Computed values

Crystal; Space group; Theory; Largest spin moment within a sphere [μB]; Best other order less best altermagnet [meV per magnetic atom]
orthorhombic Mn2Rh; Pnma; r2SCAN meta-GGA; 3.83; -122